We ran DFT (PBEsol) on ordered Ge0.5Sn2.5N4 in F-43m (uniaxial [001] strain of -3%) and found that its atomic volume is 12.5 A^3/atom.
We ran Stillinger-Weber (force field) on CdHgTe5Zn3 in Cm (Cm ordering, 33% unlike pairs) and found that its atomic volume is 30.4 A^3/atom.
When AlGa2N3 in Cmc21 (+3.6% uniaxial strain along [010]) is calculated with WC, the atomic volume is 11.4 A^3/atom.
When AgBi3 in Cmmm is calculated with DFT (r2SCAN), the atomic volume is 28.6 A^3/atom.